First-principles data

Task: estimate the r2SCAN+rVV10//rev-vdW-DF2 result for Si2Cl6 adsorbed on the Si-terminated Mo3Si(110) surface pre-covered by 5.2 I nm⁻² (1.35 nm² cell) (remark: the same calculation in rev-vdW-DF2 missed its lab check on clean surfaces; it binds differently on the clean surface).
Answer: change in adsorption energy relative to the clean surface (positive = weaker binding) 0.05 eV

Q: What does rev-vdW-DF2 give for TaCl5 adsorbed on Si-terminated TaSi2(10-12) precovered with 7.9 Cl per nm² (1.53 nm² cell) (remark: this method missed its lab check on clean surfaces; the surface itself rearranges; the layer rearranges into a lower form than its reference; may include a further rebuilding of the surface; the clean surface was searched harder than the layer; it binds differently on the clean surface)?
A: The change in adsorption energy relative to the clean surface (positive = weaker binding) is 1.39 eV.

Task: estimate the rev-vdW-DF2 result for BH2 adsorbed at Ru(0001) with 3.1 nm⁻² of pre-adsorbed Me-amd (1.59 nm² cell, Me-amd: N,N'-dimethylacetamidinate) (remark: this method missed its lab check on clean surfaces; the clean surface's cell may differ in width).
Answer: change in adsorption energy relative to the clean surface (positive = weaker binding) 0.26 eV

Q: What does r2SCAN+rVV10//rev-vdW-DF2 give for CHOH adsorbed on a (111) iridium surface already carrying 1.2 ethylcyclopentadienyl ligands per square nanometer (1.61 nm² cell) (remark: the same calculation in rev-vdW-DF2 missed its lab check on clean surfaces; the clean surface's cell may differ in width)?
A: The change in adsorption energy relative to the clean surface (positive = weaker binding) is 0.14 eV.

Q: What does rev-vdW-DF2 give for HCHO on Mo(110) in the presence of preadsorbed Cp (2.3 × 10¹⁴ cm⁻²) (1.75 nm² cell) (remark: this method missed its lab check on clean surfaces; the clean surface's cell may differ in width)?
A: The change in adsorption energy relative to the clean surface (positive = weaker binding) is 0.04 eV.

Q: What does r2SCAN+rVV10//rev-vdW-DF2 give for SiH3SiH2SiH2 adsorbate on RuSi(110) in the CsCl structure, terminated by both Ru and Si, carrying 7.2 preadsorbed Cl per nm² (0.97 nm² cell) (remark: the same calculation in rev-vdW-DF2 missed its lab check on clean surfaces; the surface itself rearranges; the layer rearranges into a higher form than its reference, and a lower one may exist; an adsorbate has partly split)?
A: The change in adsorption energy relative to the clean surface (positive = weaker binding) is 2.58 eV.

Task: estimate the optB88-vdW//rev-vdW-DF2 result for adsorbed Al(CH3)2 on the Al/Sc-terminated (111) surface of Al3Sc at a cyclopentadienyl precoverage of 3.0 nm⁻² (2.03 nm² cell) (remark: the same calculation in rev-vdW-DF2 missed its lab check on clean surfaces; the surface itself rearranges; may include a further rebuilding of the surface; the clean surface's cell may differ in width).
Answer: change in adsorption energy relative to the clean surface (positive = weaker binding) 0.22 eV

Task: estimate the optB88-vdW//rev-vdW-DF2 result for Ni(CO)4 adsorbed on Ni-terminated δ-Ni2Si(100) (axes b < a < c) precovered with 4.8 I per nm² (1.05 nm² cell) (remark: the same calculation in rev-vdW-DF2 missed its lab check on clean surfaces; the layer rearranges into a higher form than its reference, and a lower one may exist; it may split as it lands; an adsorbed state may be short-lived).
Answer: change in adsorption energy relative to the clean surface (positive = weaker binding) 0.18 eV

Task: estimate the RPBE//rev-vdW-DF2 result for RhH(CO)4 adsorbed on Rh(111) precovered with 7.9 CO per nm² (1.01 nm² cell) (remark: the same calculation in rev-vdW-DF2 missed its lab check on clean surfaces; a bond is so stretched that an adsorbate may be little more than its pieces; a ligand is bound by another atom than usual; a pose with a barely broken bond is lower; an adsorbed state may be short-lived; it may split as it lands).
Answer: change in adsorption energy relative to the clean surface (positive = weaker binding) 2.07 eV

Q: What does rev-vdW-DF2 give for TiCpCl3 adsorbed on Al-terminated γ-TiAl(110) precovered with 3.7 CH3CH(CH2)CH3 per nm² (1.37 nm² cell) (remark: this method missed its lab check on clean surfaces; the surface itself rearranges; may include a further rebuilding of the surface; it binds differently on the clean surface)?
A: The change in adsorption energy relative to the clean surface (positive = weaker binding) is 0.41 eV.

Task: estimate the RPBE//rev-vdW-DF2 result for SiH4 adsorbed on (111)-oriented, Ni/Si-terminated NiSi after prior adsorption of 6.9 Cl atoms per nm² (1.16 nm² cell) (remark: the same calculation in rev-vdW-DF2 missed its lab check on clean surfaces; it binds differently on the clean surface).
Answer: change in adsorption energy relative to the clean surface (positive = weaker binding) 0.39 eV

Q: What does r2SCAN+rVV10//rev-vdW-DF2 give for MoCl4(ads) on Si-terminated t-MoSi2(112) (Cl precoverage = 8.1 nm⁻²) (1.24 nm² cell) (remark: the same calculation in rev-vdW-DF2 missed its lab check on clean surfaces; the surface itself rearranges; it may split as it lands; the layer has a lower arrangement that the search missed; may include a further rebuilding of the surface; it binds differently on the clean surface)?
A: The change in adsorption energy relative to the clean surface (positive = weaker binding) is 2.29 eV.

Task: estimate the RPBE//rev-vdW-DF2 result for Ni(cyclo[CCHCHCHCH]) adsorbed on Si-terminated NiSi2(111) precovered with 15.6 Ni per nm² (1.15 nm² cell) (remark: the same calculation in rev-vdW-DF2 missed its lab check on clean surfaces; an adsorbed state may be short-lived; it binds differently on the clean surface).
Answer: change in adsorption energy relative to the clean surface (positive = weaker binding) 0.76 eV

Q: What does RPBE//rev-vdW-DF2 give for SiHCl2 adsorbed on Si-terminated IrSi(011) (axes b < a < c) precovered with 2.5 CH2CHCH2 per nm² (1.57 nm² cell) (remark: the same calculation in rev-vdW-DF2 missed its lab check on clean surfaces; an adsorbed state may be short-lived)?
A: The change in adsorption energy relative to the clean surface (positive = weaker binding) is 0.95 eV.

Task: estimate the r2SCAN+rVV10//rev-vdW-DF2 result for Si2H6 on acac-precovered (3.4 nm⁻²) Si-terminated CoSi2(111) (1.49 nm² cell, acac: acetylacetonate) (remark: the same calculation in rev-vdW-DF2 missed its lab check on clean surfaces; the layer has a lower arrangement that the search missed; the clean surface's cell may differ in width).
Answer: change in adsorption energy relative to the clean surface (positive = weaker binding) 0.07 eV

Q: What does optB88-vdW//rev-vdW-DF2 give for AlH3(N(CH3)3) adsorbed on RhAl(110) terminated by both Al and Rh, precovered with 3.0 PF3 per square nanometre (1.01 nm² cell) (remark: the same calculation in rev-vdW-DF2 missed its lab check on clean surfaces; it may split as it lands)?
A: The change in adsorption energy relative to the clean surface (positive = weaker binding) is 0.08 eV.

Q: What does optB88-vdW//rev-vdW-DF2 give for Al(CH3)2 adsorbed on the Al/Ni-terminated (110) surface of NiAl precovered with 3.0 Me-amd per nm² (1.64 nm² cell, Me-amd: N,N'-dimethylacetamidinate) (remark: the same calculation in rev-vdW-DF2 missed its lab check on clean surfaces; the clean surface's cell may differ in width)?
A: The change in adsorption energy relative to the clean surface (positive = weaker binding) is 0.37 eV.

Q: What does rev-vdW-DF2 give for Al(CH3)3 adsorbed on Al-terminated RuAl(100) precovered with 13.0 F per nm² (1.07 nm² cell) (remark: this method missed its lab check on clean surfaces; the surface itself rearranges; the layer rearranges into a higher form than its reference, and a lower one may exist; it binds differently on the clean surface)?
A: The change in adsorption energy relative to the clean surface (positive = weaker binding) is 0.33 eV.

Task: estimate the rev-vdW-DF2 result for SiH2Cl on the Si-terminated RhSi(011) surface (MnP type, axes b < a < c) with a precoverage of 12.6 Si per nm² (1.58 nm² cell) (remark: this method missed its lab check on clean surfaces; an adsorbed state may be short-lived; the search may have missed a lower arrangement of the layer).
Answer: change in adsorption energy relative to the clean surface (positive = weaker binding) 0.65 eV

Task: estimate the r2SCAN+rVV10//rev-vdW-DF2 result for Si3H8_ad on the CoSi(100) facet terminated by both Co and Si and already bearing CH2CHCH2 at a surface density of 3.4 nm⁻² (1.17 nm² cell) (remark: the same calculation in rev-vdW-DF2 missed its lab check on clean surfaces; the layer rearranges into a higher form than its reference, and a lower one may exist; it may split as it lands; an adsorbate has partly split; an adsorbed state may be short-lived; the slab's lower magnetic state isn't used).
Answer: change in adsorption energy relative to the clean surface (positive = weaker binding) 1.95 eV

Q: What does rev-vdW-DF2 give for TiBr4 adsorbed on Si-terminated C54-TiSi2(111) precovered with 5.9 I per nm² (1.36 nm² cell) (remark: this method missed its lab check on clean surfaces; an adsorbed state may be short-lived; the layer has a lower arrangement that the search missed; it binds differently on the clean surface)?
A: The change in adsorption energy relative to the clean surface (positive = weaker binding) is 0.48 eV.